r2SCAN meta-GGA run on Mn2Pd3Au3 in Pmmm finished: near-Fermi-level density of states (DOS, window half-width ≈ 0.2 eV) = 0.206 states/eV per atom, spin polarization P close to the Fermi level = 54.41 %, modulus of rigidity (Hill average) = 59.76 GPa, E_VRH = 158.9 GPa, largest single-site spin moment (m_max) = 4.362 μ_B, Hill-averaged Poisson ratio = 0.330
mTASK run on PuGa2 in P6/mmm finished: near-Fermi-level density of states (DOS, window half-width ≈ 0.2 eV) = 0.810 states/eV per atom, mean Fermi speed = 2.620 10⁵ m/s, spin polarization P close to the Fermi level = 59.74 %, largest single-site spin moment (m_max) = 5.651 μ_B
MVS run on TaW3Cu2 in Cmmm, -1.5% uniaxial strain along [010] finished: near-Fermi-level density of states (DOS, window half-width ≈ 0.2 eV) = 0.656 states/eV per atom
rSCAN run on InIr7 in Fm-3m (remark: doubtful) finished: near-Fermi-level density of states (DOS, window half-width ≈ 0.2 eV) = 0.707 states/eV per atom
WC run on CuScO3 in R-3c, on the lattice of GdCuO3 finished: near-Fermi-level density of states (DOS, window half-width ≈ 0.2 eV) = 0.312 states/eV per atom
DFT (PBEsol) run on RuFe2Cr in I4/mmm (remark: doubtful) finished: near-Fermi-level density of states (DOS, window half-width ≈ 0.2 eV) = 1.074 states/eV per atom, mean Fermi speed = 3.464 10⁵ m/s, spin polarization P close to the Fermi level = -40.71 %, largest single-site spin moment (m_max) = 1.095 μ_B
r2SCAN meta-GGA run on AlCs2F6 in P-3m1, at 15 GPa finished: near-Fermi-level density of states (DOS, window half-width ≈ 0.2 eV) = 1.079 states/eV per atom, modulus of rigidity (Hill average) = 24.95 GPa, E_VRH = 69.17 GPa, C11 = 128.3 GPa, C12 = 79.38 GPa, C13 = 93.83 GPa
DFT (PBEsol) run on ZnPt2Fe in P4/mmm, +2.4% biaxial strain in the (001) plane finished: near-Fermi-level density of states (DOS, window half-width ≈ 0.2 eV) = 0.467 states/eV per atom, mean Fermi speed = 5.342 10⁵ m/s, spin polarization P close to the Fermi level = -46.91 %, largest single-site spin moment (m_max) = 3.003 μ_B, m_L (most magnetic element) = 0.058 μ_B, E(ε) − E(0) = 12.29 meV per atom
DFT (PBEsol) run on GaNiPdHf in F-43m, on the lattice of TiPdNiGa finished: near-Fermi-level density of states (DOS, window half-width ≈ 0.2 eV) = 0.605 states/eV per atom, mean Fermi speed = 3.918 10⁵ m/s, modulus of rigidity (Hill average) = 27.58 GPa, E_VRH = 79.87 GPa, C11 = 278.2 GPa, C12 = 245.5 GPa
AM05 run on Hf2ZrMoN2 in Amm2, on the lattice of Hf2TiMoN2 finished: near-Fermi-level density of states (DOS, window half-width ≈ 0.2 eV) = 0.473 states/eV per atom
DFT-LDA run on Al3Cu3Ag in R3m finished: near-Fermi-level density of states (DOS, window half-width ≈ 0.2 eV) = 0.334 states/eV per atom
AM05 run on Y4Si5Ge in C2/m, +1% uniaxial strain along [001] finished: near-Fermi-level density of states (DOS, window half-width ≈ 0.2 eV) = 0.291 states/eV per atom
r2SCAN meta-GGA run on Cu2Rh5 in Immm, -1.2% uniaxial strain along [001] (remark: doubtful: the average over energy may be far from the value at the Fermi level itself, and can even change the other way) finished: near-Fermi-level density of states (DOS, window half-width ≈ 0.2 eV) = 1.258 states/eV per atom
DFT (PBEsol) run on Ga2Ni4La2Ca in C2/m, +2.25% shear strain between [001] and [010] finished: near-Fermi-level density of states (DOS, window half-width ≈ 0.2 eV) = 0.624 states/eV per atom, E(ε) − E(0) = 1.255 meV per atom, shear stress = 0.931 GPa
PBEsol+U run on hcp lanthanum finished: near-Fermi-level density of states (DOS, window half-width ≈ 0.2 eV) = 1.829 states/eV per atom, mean Fermi speed = 3.584 10⁵ m/s
r2SCAN meta-GGA run on Rh3Cr2 in I4/mmm, +2.25% shear strain between [110] and [001] finished: near-Fermi-level density of states (DOS, window half-width ≈ 0.2 eV) = 0.921 states/eV per atom, E(ε) − E(0) = 3.428 meV per atom, shear stress = 3.768 GPa
SOGGA run on FeTiO3 in R-3c (remark: not the ground state) finished: near-Fermi-level density of states (DOS, window half-width ≈ 0.2 eV) = 0.503 states/eV per atom, spin polarization P close to the Fermi level = -85.24 %, largest single-site spin moment (m_max) = 3.535 μ_B; vs observed: FeTiO3 (R-3): ordered moment 4 μB (for Fe, approximate, neutron diffraction)
DFT (PBEsol) run on Pb2Rb3CsSb4 in Amm2, on the lattice of CsRb3Pt2Sb4 (remark: doubtful) finished: near-Fermi-level density of states (DOS, window half-width ≈ 0.2 eV) = 0.757 states/eV per atom
DFT-LDA run on Al3ZnPt4Ce2 in P-4m2, on the lattice of Ce2Pt4ZnSn3 finished: near-Fermi-level density of states (DOS, window half-width ≈ 0.2 eV) = 2.418 states/eV per atom, spin polarization P close to the Fermi level = 62.33 %, largest single-site spin moment (m_max) = 0.801 μ_B
HSE06 hybrid DFT run on hafnium disulphide (HfS2) in R-3m, on the lattice of MoS2 finished: near-Fermi-level density of states (DOS, window half-width ≈ 0.2 eV) = 0.171 states/eV per atom, mean Fermi speed = 4.979 10⁵ m/s
AM05 run on Sn2AgAuCu in P3m1 finished: near-Fermi-level density of states (DOS, window half-width ≈ 0.2 eV) = 0.404 states/eV per atom
DFT (PBEsol) run on AmO2 in Fm-3m, +2.25% biaxial strain in the (001) plane (remark: doubtful) finished: near-Fermi-level density of states (DOS, window half-width ≈ 0.2 eV) = 0.989 states/eV per atom, mean Fermi speed = 1.837 10⁵ m/s, spin polarization P close to the Fermi level = 100 %
SOGGA run on Ni3PdFe in Cmcm finished: near-Fermi-level density of states (DOS, window half-width ≈ 0.2 eV) = 0.948 states/eV per atom, spin polarization P close to the Fermi level = -64.13 %, largest single-site spin moment (m_max) = 2.876 μ_B
TM run on Ni2PtCoSi5 in Imm2 finished: near-Fermi-level density of states (DOS, window half-width ≈ 0.2 eV) = 0.393 states/eV per atom